Calculated properties

Compound; Symmetry; System; Theory; Result; measured
Ga2SeS; -; 2D sheet, in-plane εxx = εyy = -0.5%; HSE06@PBE; calculated band gap 3.21 eV; -
tetragonal Sc2AlN3; #139; -; DFT (LDA); E_f -1.97 eV/atom; -
orthorhombic SnGe3S2Se2; #44; P = 2 GPa; DFT-PBE; "distance from S to its farthest first-shell neighbor 2.723 Å; volumetric change -7.196 %"; -
cubic TiPd5; #216; -; DFT-PBE; electronic density of states near the Fermi level (within about 0.2 eV) 0.783 states/eV per atom; -
cubic CoCuRh4O8; #216; -; DFT-PBEsol; average volume per atom 10.8 A^3/atom; -
monoclinic ZrPtSSe3; #6; -; DFT (LDA); average volume per atom 20.7 A^3/atom; -
tetragonal KAgIn2Te4; #82; -; DFT (LDA); electron band mass 0.07 m0; -
rock-salt HfN; Fm-3m; -; PBE+SOC; "electronic density of states near the Fermi level (within about 0.2 eV) 0.300 states/eV per atom; average Fermi velocity 10.75 10⁵ m/s"; -
trigonal SnGe4Si; #156; (11-20) plane strained biaxially by -0.75%; MACE-MPA-0 (machine-learned potential); "E_strained − E_unstrained 1.063 meV per atom; mean in-plane normal stress in the tension-positive convention -0.931 GPa"; -
trigonal MgZn2S2Se; #156; (0001) plane strained biaxially by +1.5%; HSE06@PBE; calculated direct band gap 2.563 eV; -
cubic Ti; #225; -; DFT (LDA); "electronic density of states near the Fermi level (within about 0.2 eV) 1.590 states/eV per atom; average Fermi velocity 3.756 10⁵ m/s; shear modulus (VRH average) 32.07 GPa; E_VRH 88.58 GPa; elastic stiffness c11 139.3 GPa; elastic stiffness c12 116.2 GPa"; "Ti (P63/mmc): Young's modulus = 107 GPa (>99% pure); Ti (phase not stated): shear modulus = 44 GPa (listed as C44 of isotropic polycrystal)"
Pb2HfTiO6; Amm2; -; B3LYP; calculated direct band gap 3.907 eV; -
trigonal GaAlN2; #156; -; DFT-PBEsol; elastic Debye temperature θD 728.0 K; -
tetragonal Ga2PSb; #123; -; WC; electronic density of states near the Fermi level (within about 0.2 eV) 0.533 states/eV per atom; -
orthorhombic Na2YTe2F; #65; -; SevenNet-0 (machine-learned potential); "shear modulus (VRH average) 15.89 GPa; E_VRH 40.62 GPa; Poisson's ratio (Voigt–Reuss–Hill average) 0.278; longitudinal sound velocity vl (polycrystalline) 3.658 km s⁻¹; shear sound speed (polycrystalline) 2.029 km s⁻¹; elastic Debye temperature θD 218.2 K"; -
orthorhombic Cr11MnP6; #44; -; DFT-PBE; "a-axis lattice constant 6.588 Å; unit-cell parameter b 10.17 Å; lattice parameter c 6.276 Å"; -